DFT results

* Sm2Pd2In in P4/mbm, No. 127: r2SCAN density 9.12 g/cm³, E_compound − E_competing phases -17 meV/atom, electronic density of states at the Fermi level N(EF) 0.54 per eV per atom
* Y2RuGa4Si2 in I4/mmm, No. 139: r2SCAN density 5.99 g/cm³, E_compound − E_competing phases 143 meV/atom, cohesive energy 4.48 eV per atom, electronic density of states at the Fermi level N(EF) 0.40 per eV per atom
* HfBi in Cmcm, No. 63: r2SCAN density 13.06 g/cm³, E_compound − E_competing phases -10 meV/atom, cohesive energy 4.57 eV per atom, electronic density of states at the Fermi level N(EF) 0.49 per eV per atom
* Rb5ErO4 in Pmmn: r²SCAN+rVV10 density 4.48 g/cm³, E_compound − E_competing phases 23 meV/atom
* CsCl-type TiZn: r2SCAN density 6.18 g/cm³, cohesive energy 3.31 eV per atom, electronic density of states at the Fermi level N(EF) 0.226 per eV per atom
* ZrCu4In in F-43m, No. 216: r²SCAN+rVV10 density 8.86 g/cm³, E_compound − E_competing phases 26 meV/atom, cohesive energy 4.36 eV per atom, electronic density of states at the Fermi level N(EF) 0.52 per eV per atom
* CaV13O18 in P1, No. 1: r²SCAN+U density 4.80 g/cm³, E_compound − E_competing phases 27 meV/atom
* Pd7Se2 in P21/c, No. 14: r2SCAN density 10.53 g/cm³, E_compound − E_competing phases 17 meV/atom, cohesive energy 3.92 eV per atom, electronic density of states at the Fermi level N(EF) 0.48 per eV per atom
* inverse perovskite Ba3PbO: r2SCAN density 6.38 g/cm³, E_compound − E_competing phases -55 meV/atom, cohesive energy 3.96 eV per atom, electronic density of states at the Fermi level N(EF) 0.02 per eV per atom
* Nb3SbTe3 in P63/m, No. 176: r2SCAN density 7.13 g/cm³, E_compound − E_competing phases 3 meV/atom, cohesive energy 4.59 eV per atom, electronic density of states at the Fermi level N(EF) 0.35 per eV per atom
* SrBiVO5 in P-1, No. 2: r2SCAN density 5.59 g/cm³, E_compound − E_competing phases -22 meV/atom, cohesive energy 5.39 eV per atom
* Sm3MgMn4Si4 in P4mm, No. 99: r2SCAN density 5.74 g/cm³, E_compound − E_competing phases 62 meV/atom, electronic density of states at the Fermi level N(EF) 0.46 per eV per atom
* InSiS3 in R-3: optB86b-vdW density 3.65 g/cm³, E_compound − E_competing phases -1 meV/atom
* In6ReO12 in R-3, No. 148: r2SCAN density 7.57 g/cm³, E_compound − E_competing phases 43 meV/atom, cohesive energy 4.74 eV per atom
* Ni3GeS4 in C2, No. 5: r2SCAN density 4.58 g/cm³, E_compound − E_competing phases 54 meV/atom, cohesive energy 4.11 eV per atom
* In7GaAs8 in F-43m: r²SCAN+rVV10 density 5.58 g/cm³, E_compound − E_competing phases 11 meV/atom, cohesive energy 3.24 eV per atom